Simulation summary

| Compound | Space group | System | Theory | Remark | IP [eV] |
|---|---|---|---|---|---|
| holmium orthophosphate | I4₁/amd | (110) facet, 4.9 Å thin film | r2SCAN+SOC | - | 7.71 |
| strontium silver tantalum sulfide (SrAgTaS₄) | P2₁/m | (001) facet, 7.7 Å thin film | PBEsol | - | 5.83 |
| cobalt aluminum chloride (CoAlCl₆) | - | ultrathin sheet | HISS | - | 9.15 |
| mercury zinc telluride (HgZn₂Te₃) | Imm2 | (010) facet, 13.2 Å thin film | HISS+SOC | - | 5.48 |
| barium manganese tungsten oxide (BaMnWO₆) | P312 | (11-20) facet, 10.2 Å thin film | r²SCAN | - | 5.91 |
| scandium thiophosphate | - | neutral sulfur vacancy (V_{S}) (site 4 of 4) in a sheet, supercell of 36 atoms | HSE06 | doubtful | 6.74 |
| K2PbSn2Se4 | C2/m | (010) surface, 6.2 Å film | HSE06 | - | 4.78 |
| francium potassium chromium oxide (FrK₂CrO₄) | I-42m | (100) facet, 9.6 Å thin film | HSE06 | - | 4.24 |
| Mo3 Se4 Te4 W1 | Cm | ultrathin sheet, 1-layer | HLE16 | doubtful | 6.70 |
| AgInSe2 | - | (11-20) film, about 9 Å thick (on the ordered crystal's own axes), with S for the outermost Se | LDA | - | 5.61 |
| ordered GaSe₀.₅S₀.₅ | - | antimony replacing selenium (Sb_{Se}) in a sheet, 1 of 8 replaced | HISS | doubtful | 6.56 |
| ScInS3 | - | sheet | HSE06 | - | 7.10 |
| ordered Cd₀.₆Zn₀.₄Te | Cm | (010) facet, 4.5 Å thin film | r²SCAN | - | 5.62 |
| RbAuTe | P63/mmc | (11-20) surface, 9.4 Å film | HSE06 | - | 4.75 |
| Cs1 Na1 Po1 | P4/nmm | (100) facet, 13.4 Å thin film | PBEsol | - | 3.77 |
| NbS2H | - | sheet | HSEsol | - | 7.22 |